r2SCAN meta-GGA run on Hg2ZnSTe2 (Cm) finished: length of lattice vector a = 14.43 angstrom, lattice parameter b = 4.392 angstrom, cell length c = 6.189 angstrom, calculated density = 7.032 g/cm^3, nearest-neighbor distance averaged over all atoms = 2.525 angstrom, conventional unit cell angle β = 114.8 degrees
MS-PBEl run on ordered AlP0.2Sb0.8 (Imm2) (remark: doubtful: it includes the strain energy of another functional's geometry) finished: formation energy = -0.26 eV per atom
HSE06 hybrid DFT run on ZrIr2In (P4/mmm) finished: DOS near EF (about ±0.2 eV) = 0.261 states/eV per atom, Hill shear modulus = 92.96 GPa, polycrystalline Young's modulus (Hill) = 243.7 GPa, C11 = 303.7 GPa, C12 = 160.9 GPa, C13 = 162.4 GPa
r2SCAN meta-GGA run on Rh3TiY2 (P4/mmm), on the lattice of Sc2TiRh3 finished: e-ph resistivity at 300 K (I ∥ ab) = 31.97 μΩ·cm, phonon-limited electrical resistivity ρc at 300 K = 27.59 μΩ·cm, λe-ph = 0.577, electronic MFP λe (T = 300 K) = 4.502 nm